Calculated properties

LDA gives rock salt LaSe a density of states within about 0.4 eV of the Fermi level of 0.519 states/eV per atom. GGA-PBEsol gives Cs2SeSO5 (space group P1) a mean electronic relative permittivity of 2.557 and a long-wavelength refractive index (mean over directions) of 1.599. r²SCAN gives ScIrRhSi2 (space group I-4m2) a density of states within about 0.2 eV of the Fermi level of 0.366 states/eV per atom. HSE predicts that V2Ag2C (space group R-3m) has an elastic constant C33 of 193.9 GPa, an elastic constant C44 of 32.42 GPa, a Poisson's ratio (Hill average) of 0.309, a longitudinal speed of sound in a polycrystal of 4.978 km/s, a transverse speed of sound in a polycrystal of 2.615 km/s and an elastic Debye temperature of 364.0 K.